Compound & Space group & Theory & Remark & Formation enthalpy [eV/atom] \\
\hline
InGaAlBSb4 & Cm & PET-MAD-S 1.6 (machine-learned potential) & - & 0.06 \\
In3Al2GaN6 & Cm, #8 & PET-MAD-S 1.6+D3(BJ) (machine-learned potential) & - & -0.70 \\
AlIn3AsSb3 & Amm2, #38 & PET-OMAD-S (machine-learned potential) & - & -0.09 \\
Hg2SeTe & P3m1, #156 & PBEsol & doubtful: it includes the strain energy of another functional's geometry & -0.13 \\